{"formula": "orthorhombic CaCl2", "sg": "Pnnm", "case": "at 300 K", "xc": "r²SCAN+rVV10", "lattice thermal conductivity (a) [W/(m K)]": 2.2, "lattice thermal conductivity (b) [W/(m K)]": 2.6, "lattice thermal conductivity (c) [W/(m K)]": 2.8, "expt.": "thermal conductivity 0.04 W/(cm K)"}
{"formula": "Ca2MgMoO6", "sg": "P21/c", "case": "at T = 600 K", "xc": "r2SCAN meta-GGA", "lattice thermal conductivity (a) [W/(m K)]": 2.7, "lattice thermal conductivity (b) [W/(m K)]": 2.6, "lattice thermal conductivity (c) [W/(m K)]": 2.9}